[PBEsol ΔSCF on r²SCAN+rVV10 geometries] α-cristobalite SiO2(101) with 4.9 single silanols per nm², N atom (in C9H24N3Zr; bonded to 2 C and Zr; one of 3 alike) of the adsorbed product of the step O-H* + Zr(NEtMe)4 → O-Zr(NEtMe)3* + HNEtMe, coverage 0.61 per nm² (remark: its lab check passed, but had no case like this; the product may have lower forms): binding energy Eb of the nitrogen 1s level with respect to the vacuum level of the surface without adsorbates (calibrated to one measured line) = 403.11 eV
[RPBE ΔSCF on r²SCAN+rVV10 geometries] Mo(110) slab with a p(2×1) array of O adatoms in threefold-coordinated hollows (½ monolayer), N atom (bonded to 5 Mo of the surface) of reacted NF3 (split into N (on Mo) and 3 × F (on Mo)), adsorbate coverage of 0.89 per nm² (remark: its lab check passed, but had no case like this; other products may be lower): N 1s XPS peak position on a Fermi-referenced binding-energy scale calibrated with one measured line = 397.43 eV
[HSE06 ΔSCF on r²SCAN+rVV10 geometries] (0001) face of beta-Si3N4 bearing 6.0 NH2 and 6.0 NH species per square nanometre, N atom (in C6H20N4Ta; bonded to 2 C and Ta; one of 3 alike) of the adsorbed product of the step N-Ta(NMe2)4* + NH3 → N-Ta(NH2)(NMe2)3* + HNMe2 (earlier: Ta(NMe2)5 binds at N-H and loses NMe2 as HNMe2), adsorbate coverage of 0.67 per nm² (remark: its lab check passed, but had no case like this; the product may have lower forms): binding energy Eb of the nitrogen 1s level with respect to the vacuum level of the surface without adsorbates (calibrated to one measured line) = 402.00 eV, N 1s relative binding energy (substrate line set to zero) = 1.56 eV
[PBEsol ΔSCF on r²SCAN+rVV10 geometries] bare amorphous InGaZnO4, N atom (in C10H30N5Ta; bonded to 2 C and Ta, and to Ga of the surface; one of 2 alike) of reacted Ta(NMe2)5 (split into C8H24N4Ta (on Ga and O) and C2H6N (on Ga)), coverage 0.86 per nm² (remark: its lab check passed, but had no case like this; one small patch, and a learned potential made the glass; other products may be lower): binding energy Eb of the nitrogen 1s level with respect to the vacuum level of the surface without adsorbates (calibrated to one measured line) = 404.31 eV
[HSE06 ΔSCF on r²SCAN+rVV10 geometries] clean Si(100)-p(2×2) surface with asymmetric dimers, N atom (bonded to 2 C, and to Si of the surface) of intact adsorbed pyridine, adsorbate coverage of 0.85 per nm² (remark: less sure, as electrons probably drifted into a level that the hole pulls down): binding energy Eb of the nitrogen 1s level with respect to the vacuum level of the surface without adsorbates (calibrated to one measured line) = 405.58 eV
[PBEsol ΔSCF on r²SCAN+rVV10 geometries] Si-terminated bare CoSi2(111) surface (outermost trilayer Si-Co-Si), N atom (bonded to 3 Si of the surface) of adsorbed atomic N, adsorbate coverage of 0.91 per nm² (remark: its lab check passed, but had no case like this; a bond of the surface opens): N 1s XPS peak position on a Fermi-referenced binding-energy scale calibrated with one measured line = 396.82 eV
[RPBE ΔSCF on r²SCAN+rVV10 geometries] clean Ru(0001), N atom (bonded to 2 C and Mo, and to Ru of the surface; one of 3 alike) of intact adsorbed Mo(NMe2)4, adsorbate coverage of 0.99 per nm² (remark: its lab check passed, but had no case like this): N 1s XPS peak position on a Fermi-referenced binding-energy scale calibrated with one measured line = 399.00 eV
[r²SCAN ΔSCF on r²SCAN+rVV10 geometries] clean α-Al2O3(0001) surface, N atom (in C2H6N; bonded to 2 C, and to Al of the surface) of the adsorbed product of the step SiMe3(NMe2) → SiMe3* + NMe2*, adsorbate coverage of 0.73 per nm² (remark: its lab check passed, but had no case like this; the product may have lower forms): binding energy Eb of the nitrogen 1s level with respect to the vacuum level of the surface without adsorbates (calibrated to one measured line) = 401.35 eV
[r²SCAN ΔSCF on r²SCAN+rVV10 geometries] clean TiN(100) slab, N atom (in C6H18N3Sn; bonded to 2 C and Sn) of reacted Sn(NMe2)4 (split into C6H18N3Sn (on Ti) and C2H6N (on Ti)), adsorbate coverage of 0.86 per nm² (remark: its lab check passed, but had no case like this; other products may be lower; the hole is probably overscreened in this small cell; a charge-transfer final state, so the main line may lie higher): N 1s XPS peak position on a Fermi-referenced binding-energy scale calibrated with one measured line = 398.53 eV, N 1s relative binding energy (substrate line set to zero) = 1.31 eV, N 1s final-state shift vs. the substrate line = 1.63 eV
[RPBE ΔSCF on r²SCAN+rVV10 geometries] clean Rh(111), N atom (in H3N2; bonded to 2 H and N, and to Rh of the surface) of the adsorbed product of the step N2H4 → NHNH2* + H* (N2H4 dissociates at a bond to H), adsorbate coverage of 1.01 per nm² (remark: the product may have lower forms): N 1s XPS peak position on a Fermi-referenced binding-energy scale calibrated with one measured line = 400.52 eV
[HSE06 ΔSCF on r²SCAN+rVV10 geometries] hydroxylated β-Ga2O3(010), with 5.8 terminal OH and 5.8 bridging OH per nm², N atom (in C6H18HfN3; bonded to 2 C and Hf; one of 2 alike) of the adsorbed product of the step O-H* + Hf(NMe2)4 → O-Hf(NMe2)3* + HNMe2, coverage 0.73 per nm² (remark: its lab check passed, but had no case like this; the product may have lower forms): binding energy Eb of the nitrogen 1s level with respect to the vacuum level of the surface without adsorbates (calibrated to one measured line) = 402.10 eV
[PBEsol ΔSCF on r²SCAN+rVV10 geometries] AlN(0001) with NH2 (θ = 3/4) and NH3 (θ = 1/4) coadsorbed on separate top-layer Al atoms, surface N atom (bonded to 2 H and Al, and to Al of the adsorbate; donating 2 H bonds to N; 0.1 Å above the adsorbate-free surface's top heavy atom) beside intact adsorbed AlMe2(OiPr), adsorbate coverage of 1.00 per nm² (remark: its lab check passed, but had no case like this; the slab has an unscreened polarization field; the slab's own field lowers the top's lines by roughly 0.55 eV against the substrate's): binding energy Eb of the nitrogen 1s level with respect to the vacuum level of the surface without adsorbates (calibrated to one measured line) = 401.99 eV, N 1s relative binding energy (substrate line set to zero) = 1.15 eV
[r²SCAN ΔSCF on r²SCAN+rVV10 geometries] Ir(111), with a quarter layer of O in fcc hollows (2×2), N atom (bonded to 2 N, and to Ir of the surface) of intact adsorbed benzotriazole, coverage 0.98 per nm² (remark: its lab check passed, but had no case like this): N 1s XPS peak position on a Fermi-referenced binding-energy scale calibrated with one measured line = 400.74 eV
[r²SCAN ΔSCF on r²SCAN+rVV10 geometries] non-crystalline HfO2 carrying 6.7 OH per nm² of surface, N atom (bonded to 2 C and Si, and to Hf of the surface) of intact adsorbed SiMe2(NMe2)2, adsorbate coverage of 0.84 per nm² (remark: its lab check passed, but had no case like this; one small patch, and a learned potential made the glass): binding energy Eb of the nitrogen 1s level with respect to the vacuum level of the surface without adsorbates (calibrated to one measured line) = 403.31 eV